Computed values

| Crystal | Space group | System | Theory | Remark | Result |
|---|---|---|---|---|---|
| WZ gallium(III) arsenide | - | uniaxially strained by +1.2% along [11-20] | GFN1-xTB (tight binding) | - | energy relative to the unstrained structure 0.821 meV/atom; stress along the uniaxial loading direction (positive for tension) 0.929 GPa |
| ordered Cd0.4Zn0.6Se0.8Te0.2 | #44 | (001) in-plane biaxial strain of +3% | PET-OMAD-S+D3(BJ) (machine-learned potential) | - | energy relative to the unstrained structure 7.366 meV/atom; average in-plane stress (σxx + σyy)/2 (tensile > 0) 1.546 GPa |
| ordered SnS1.5Se0.5 | #156 | (11-20) in-plane biaxial strain of -1.5% | PET-OMat-S+D3(BJ) (machine-learned potential) | - | energy relative to the unstrained structure 2.762 meV/atom; average in-plane stress (σxx + σyy)/2 (tensile > 0) -1.268 GPa |
| Hf1 O4 Sn1 | #65 | shear strain of +4.5% between the [010] and [001] directions | PBEsol | - | energy relative to the unstrained structure 7.183 meV/atom; shear stress σs 4.150 GPa |
| hafnium diselenide | - | sheet, biaxial in-plane strain ε = +1.6% | PBEsol | - | energy relative to the unstrained structure 5.164 meV/atom; average in-plane stress σ2D (+ tensile, − compressive) 1.306 N/m |
| beta′-AuZn | - | shear strain of +4.5% between the [001] and [110] directions | MACE-MPA-0 (machine-learned potential) | - | energy relative to the unstrained structure 4.250 meV/atom; shear stress σs 1.885 GPa |
| Sr4Ti3O10 | I4/mmm | -1.6% uniaxial strain along [100] | PET-OMat-S (machine-learned potential) | - | energy relative to the unstrained structure 2.594 meV/atom; stress along the uniaxial loading direction (positive for tension) -4.049 GPa |
| SrZrO3 | Pnma | +1.5% uniaxial strain along [010], other dimensions held | PET-OMat-S+D3(BJ) (machine-learned potential) | - | energy relative to the unstrained structure 2.613 meV/atom; stress along the uniaxial loading direction (positive for tension) 3.941 GPa |
| C1 N1 Ti2 | #166 | (0001) in-plane biaxial strain of -2% | GFN1-xTB (tight binding) | - | energy relative to the unstrained structure 10.75 meV/atom; average in-plane stress (σxx + σyy)/2 (tensile > 0) -9.646 GPa |
| ordered Hf0.5Zr0.5GeO4 | #82 | (001) in-plane biaxial strain of +1% | PBE | - | energy relative to the unstrained structure 2.730 meV/atom; average in-plane stress (σxx + σyy)/2 (tensile > 0) 4.331 GPa |
| corundum-type indium(III) oxide | #167 | (11-20) in-plane biaxial strain of -1% | PET-OMat-S+D3(BJ) (machine-learned potential) | - | energy relative to the unstrained structure 1.885 meV/atom; average in-plane stress (σxx + σyy)/2 (tensile > 0) -2.408 GPa |
| β′-AgZn | - | (001) in-plane biaxial strain of -2.25% | PBEsol | doubtful | energy relative to the unstrained structure 2.577 meV/atom |